First-principles data

crystal; space group; functional; result
Sc7Ge2Te2; Imm2; GGA-PBEsol; "density 4.99 g/cm³; E_compound − E_competing phases 43 meV atom⁻¹; electronic DOS g(E_F) 1.02 per eV per atom"
tetragonal AgGe4Te5; I4/mmm, no. 139; r²SCAN; "density 6.62 g/cm³; E_compound − E_competing phases 66 meV atom⁻¹; cohesive energy of the solid 2.98 eV/atom; electronic DOS g(E_F) 0.32 per eV per atom"